Simulation summary

Co3Al8 (space group C2/m), (100) facet, 12.1-Å-thick slab / DFT-PBE (remark: doubtful: it includes the strain energy of another functional's geometry) / surface energy σ: 1.04 J/m²
HfNi3 (space group P6_3/mmc), Ta_Hf, 1 of 6 replaced / DFT (r2SCAN) (remark: doubtful: it includes the strain energy of another functional's geometry) / substitution energy: 0.73 eV
In3GaSe4, atomically thin sheet / PBE+D3(BJ) / hole effective mass (harmonic mean over directions): 4.367 m_e
ZrPtS2Se2, Cl_Se (next to 1 Pt and 2 Zr) in a sheet, x_Cl = 25% / DFT (r2SCAN) / thickness d from the bottommost to the topmost atom: 3.517 angstrom / avg. dopant–NN distance (3 neighbors): 2.849 angstrom / change in the in-plane area per atom: -2.447 %
Ga2AlAs3 (space group P1), Sn_Ga (site 4 of 4), 1 of 8 replaced / DFT (LDA) / computed E_LUMO − E_HOMO: 0.000 eV
nickel diantimonide (NiSb2) (space group Pnnm), (010) facet, 6.3-Å-thick slab / DFT-PBEsol / WF: 4.41 eV
Li3Ga2AlO6 (space group C2/m) / HSE06@PBE / computed minimum vertical band gap: 6.785 eV
Al2PAs (space group R3m) / HSEsol / computed VBM–CBM gap: 1.95 eV
α-tin (space group Fd-3m), (001) facet, H-terminated 16.3 Å slab / DFT-PBEsol / E_vac − E_CBM: 4.48 eV
In2BAlN4 (space group I-4), (100) facet, 11.4-Å-thick slab / DFT-PBEsol / E_vac − E_CBM: 4.71 eV
cesium oxide (Cs2O), film with its surfaces parallel to the (11-20) planes, about 8 Å thick, with potassium in place of the outermost cesium / DFT (r2SCAN) / ionization potential: 1.76 eV
WVO4 (space group Cmmm), (010) facet, 3.4-Å-thick slab / DFT-PBE / surface energy σ: 0.77 J/m²
protactinium diantimonide (PaSb2) (space group P4/nmm), (100) facet, 4.3-Å-thick slab / DFT-PBEsol / DOS near E_F (about ±0.2 eV): 1.008 states/eV per atom
m-zirconia, (010) facet, 10.5-Å-thick slab / DFT (LDA) / E_vac − E_CBM: 1.35 eV; vs experiment: ZrO2 (phase not stated): electron affinity = 2.4 eV
Ba3CdO4 (space group Pm-3m) / DFT-PBE / enthalpy of formation: -2.01 eV atom⁻¹
TiAl2 (space group Cmmm) / DFT-PBEsol / enthalpy of formation: -0.44 eV atom⁻¹